Within HISS, an O vacancy near the interface of amorphous Al2O3 on amorphous SiO2 (5.2 Å into the amorphous Al2O3 from interface 1, total charge 0, reaction: among the atoms of the O vacancy + H2, a step that breaks Al-O, Al-H, Al-H, Al-O, Al-H and Al-O and forms Al-O, Al-O, Al-O and Al-H) (remark: one path at one site in one model; not checked against measurements) is found to have an E$_{IS}$ − E(site⁰) − E(H$_{2}$, gas) of -1.43 eV.